First-principles data

Q: What does r2SCAN meta-GGA give for orthorhombic SrPt2Au10 in Fmmm?
A: The field gradient Vzz (Sr) is -2.23 ×10²¹ V/m², the field gradient's asymmetry (Sr) is 0.86, the quadrupole coupling size (Sr) is 16.4 MHz and the highest NQR line (Sr) is 2.57 MHz.

Q: What does r2SCAN meta-GGA give for monoclinic UCrP in P21/m?
A: The field gradient Vzz (Cr) is 2.08 ×10²¹ V/m², the field gradient's asymmetry (Cr) is 0.03, the quadrupole coupling size (Cr) is 7.55 MHz, the highest NQR line (Cr) is 3.77 MHz, the field gradient Vzz (P) is 0.67 ×10²¹ V/m² and the field gradient's asymmetry (P) is 0.59.

Task: estimate the r2SCAN meta-GGA result for Y2PdZn in P4/mmm.
Answer: field gradient Vzz (Zn) 1.20 ×10²¹ V/m², field gradient's asymmetry (Zn) 0.00, quadrupole coupling size (Zn) 3.55 MHz and highest NQR line (Zn) 1.07 MHz

Task: estimate the r2SCAN meta-GGA result for monoclinic Ti2Ta4C3As3 in C2/c.
Answer: field gradient Vzz (Ti) -0.34 ×10²¹ V/m², field gradient's asymmetry (Ti) 0.47, quadrupole coupling size (Ti) 2.03 MHz and highest NQR line (Ti) 0.426 MHz

Task: estimate the r2SCAN meta-GGA result for hexagonal Hf4C2BiSb in P-6m2.
Answer: field gradient Vzz (C) 0.10 ×10²¹ V/m², field gradient's asymmetry (C) 0.00, field gradient Vzz (Bi) -44.2 ×10²¹ V/m², field gradient's asymmetry (Bi) 0.00, quadrupole coupling size (Bi) 451 MHz and highest NQR line (Bi) 75.1 MHz

Q: What does r2SCAN meta-GGA give for tetragonal Zr4SiTe2 in I4/mcm?
A: The field gradient Vzz (Zr) is 4.60 ×10²¹ V/m², the field gradient's asymmetry (Zr) is 0.68, the quadrupole coupling size (Zr) is 19.6 MHz, the highest NQR line (Zr) is 5.46 MHz, the field gradient Vzz (Si) is 4.13 ×10²¹ V/m² and the field gradient's asymmetry (Si) is 0.00.

Task: estimate the r2SCAN+U result for Mn3Sn(PO4)6 in P1.
Answer: field gradient Vzz (Sn) 1.35 ×10²¹ V/m² and field gradient's asymmetry (Sn) 0.97

Task: estimate the r2SCAN+U result for trigonal CdInPuBr6 in P-31c.
Answer: field gradient Vzz (Br) -14.0 ×10²¹ V/m², field gradient's asymmetry (Br) 0.51, quadrupole coupling size (Br) 105 MHz and highest NQR line (Br) 54.6 MHz

Task: estimate the r2SCAN+rVV10 result for FrSnSb in P63mc.
Answer: field gradient Vzz (Fr) -22.6 ×10²¹ V/m², field gradient's asymmetry (Fr) 0.00, field gradient Vzz (Sn) -12.6 ×10²¹ V/m², field gradient's asymmetry (Sn) 0.00, field gradient Vzz (Sb) -14.4 ×10²¹ V/m² and field gradient's asymmetry (Sb) 0.00

Q: What does r2SCAN meta-GGA give for monoclinic NaAgAs2O6 in C2/c?
A: The field gradient Vzz (As) is -18.6 ×10²¹ V/m², the field gradient's asymmetry (As) is 0.41, the quadrupole coupling size (As) is 140 MHz and the highest NQR line (As) is 71.8 MHz.

Q: What does r2SCAN meta-GGA give for monoclinic PtAg2Zn6 in C2/c?
A: The field gradient Vzz (Ag) is -3.24 ×10²¹ V/m² and the field gradient's asymmetry (Ag) is 0.35.

Q: What does r2SCAN meta-GGA give for tetragonal Y2Pd3GaAl4 in P-4m2?
A: The field gradient Vzz (Y) is 4.46 ×10²¹ V/m², the field gradient's asymmetry (Y) is 0.37, the field gradient Vzz (Ga) is -4.52 ×10²¹ V/m², the field gradient's asymmetry (Ga) is 0.00, the quadrupole coupling size (Ga) is 18.7 MHz and the highest NQR line (Ga) is 9.34 MHz.

Task: estimate the r2SCAN+U result for monoclinic AgVF5 in C2/c.
Answer: field gradient Vzz (Ag) -2.91 ×10²¹ V/m², field gradient's asymmetry (Ag) 0.89, field gradient Vzz (V) -6.24 ×10²¹ V/m², field gradient's asymmetry (V) 0.02, quadrupole coupling size (V) 7.84 MHz and highest NQR line (V) 1.68 MHz

Q: What does r2SCAN+U give for tetragonal AgCu3O4 in P42/m?
A: The field gradient Vzz (Ag) is 8.41 ×10²¹ V/m², the field gradient's asymmetry (Ag) is 0.00, the field gradient Vzz (O) is 4.01 ×10²¹ V/m², the field gradient's asymmetry (O) is 0.67, the quadrupole coupling size (O) is 2.48 MHz and the highest NQR line (O) is 0.693 MHz.

Task: estimate the r2SCAN meta-GGA result for triclinic potassium tricyanomethanide in P-1.
Answer: field gradient Vzz (K) -0.54 ×10²¹ V/m², field gradient's asymmetry (K) 0.61, quadrupole coupling size (K) 0.784 MHz and highest NQR line (K) 0.416 MHz

Q: What does r2SCAN meta-GGA give for monoclinic Na2BiCrSe4 in P2/m?
A: The field gradient Vzz (Bi) is 3.11 ×10²¹ V/m², the field gradient's asymmetry (Bi) is 0.04, the quadrupole coupling size (Bi) is 31.8 MHz, the highest NQR line (Bi) is 5.30 MHz, the field gradient Vzz (Cr) is -0.77 ×10²¹ V/m² and the field gradient's asymmetry (Cr) is 0.95.